1. A15 V3Si [Pm-3n]: r²SCAN density 5.870 g/cm³, mean distance to the nearest neighbour 2.408 Å, lattice constant a 4.678 Å, mean distance from V to its 14 nearest neighbours 2.718 Å; vs lab value: density = 5.67 g/cm³ (A15, fast-neutron irradiated, hydrostatic weighing), a = 4.712 Å
2. CuAu-type NiPt: r²SCAN (remark: doubtful: it includes the strain energy of another functional's geometry) energy of formation -0.13 eV/atom; vs lab value: Pt0.5Ni0.5 (alloy, Fm-3m): formation enthalpy = -9.264 kJ/mol (298 K, solid solution, from solid Pt and Ni)
3. CdAt2 [I-42d]: r2SCAN+SOC energy of formation -0.46 eV/atom
4. SnSiO4 [I-4m2]: LDA mean electron mass 0.32 m_e
5. ZrTiTe2 [P-6m2], 4 + 4 superlattice: r²SCAN density of states within about 0.4 eV of the Fermi level 0.381 states/eV per atom
6. Co2Ni3Pt3Al4 [Pm], 1 + 1 superlattice: r²SCAN (remark: doubtful: it includes the strain energy of another functional's geometry) energy of formation -0.48 eV/atom
7. LaPtCuZn₂ [P4/nmm, No. 129]: GGA-PBEsol density of states within about 0.4 eV of the Fermi level 0.561 states/eV per atom
8. MgTaAu₂ [P4/mmm, No. 123]: OFR2 volume 17.0 Å³/atom
9. chalcopyrite copper aluminum diselenide [I4̄2d, No. 122]: HSE calculated band gap 2.30 eV; vs lab value: band gap = 2.71 eV (chalcopyrite)
10. Ta3Ti3WIr5 [Cmmm], 2 + 2 superlattice: HSE calculated band gap 0.00 eV
11. ordered Hf₀.₅Ti₀.₅Ir [Pmmm, No. 47], superlattice period 3 + 3: r²SCAN energy of formation -0.98 eV/atom
12. A15 Ti₃Pd: MACE-MPA-0 (machine-learned potential) volume 16.2 Å³/atom